DFT-r2SCAN gives a substitutional Si impurity at the Ge site (Si_{Ge}) (next to 2 Co and 4 Fe) in Fe5CoGe6 [P2/m, #10] (substituted fraction x = 1/12) (remark: doubtful) a lattice constant a of 5.008 Å, a lattice constant b of 4.015 Å, a lattice constant c of 8.451 Å, a mean distance from the doped site to its 6 nearest neighbours of 2.426 Å and a change in volume per atom of -1.058 %. DFT-r2SCAN gives Y2Ga2Se [R-3m, #166] a lattice constant a of 4.111 Å, a lattice constant c of 22.87 Å, a density of 5.898 g/cm³, a mean distance to the nearest neighbour of 2.749 Å and a shortest distance between two atoms of 2.449 Å. DFT-HSE06 predicts that alpha-PbCl2-type manganese(II) fluoride (remark: not the ground state) has a lattice constant a of 5.478 Å, a lattice constant b of 3.543 Å, a lattice constant c of 7.016 Å, a density of 4.533 g/cm³, a mean distance to the nearest neighbour of 2.119 Å and a shortest distance between two atoms of 2.114 Å. Measurements on MnF2 (P42/mnm) find a density of 3.98 g/cm³ (given as specific gravity). DFT-r2SCAN predicts that Ga5Al3P8 [Cm, #8] has a lattice constant a of 25.33 Å, a lattice constant b of 3.863 Å and a lattice constant c of 6.689 Å.